Computed values

With r²SCAN, we obtain for orthorhombic ordered Mg0.75Cd0.25O in Pmn21 a hole mass (along c) of 1.1 m_e, a hole mass (along a) of 7.7 m_e and a hole mass (along b) of 11 m_e.
With r²SCAN, we obtain for trigonal AcO6PdTa in P-31c a hole mass (in the ab plane) of 2.8 m_e and a hole mass (along c) of 2.8 m_e.
Calculations on hexagonal CoRuTa in P63/mmc with r²SCAN yield a wavelength (dip in reflectance) of 420 nm and a reflectance (dip in reflectance) of 53 %.
With HSE06, we obtain for orthorhombic AlCa2InS5 in Cmc21 a theoretical band gap of 3.06 eV.